First-principles data

We ran AM05 on Ag1 Ca2 Pt3 (space group R-3m, No. 166) and found that its volume is 18.8 Å³/atom.

We ran r²SCAN on C4 Ti1 W3 (space group Cmm2, No. 35) and found that its volume is 10.4 Å³/atom.

When Ir1 K1 S2 (space group R3m, No. 160) is calculated with MS0, the volume is 20.1 Å³/atom.

We ran r²SCAN on Cd1 Mg1 P4 Si2 (space group I-4, No. 82) (under biaxial strain of +1.2% in the (001) plane) and found that its volume is 21.2 Å³/atom.

We ran DFT-LDA on B2 Ga1 P3 (space group P3m1, No. 156) (pressurized to 8 GPa) and found that its volume is 13.1 Å³/atom.

When Br1 Fr6 I1 O2 (space group P-6m2, No. 187) is calculated with HSE, the volume is 43.2 Å³/atom.

When Li6 Lu1 P4 Y1 (space group C2/m, No. 12) is calculated with PET-OMAD-S (machine-learned potential), the volume is 15.4 Å³/atom.

When Au4 Bi1 Cd2 Sb2 Sn3 (space group I-42m, No. 121) is calculated with r²SCAN+SOC, the volume is 25.1 Å³/atom.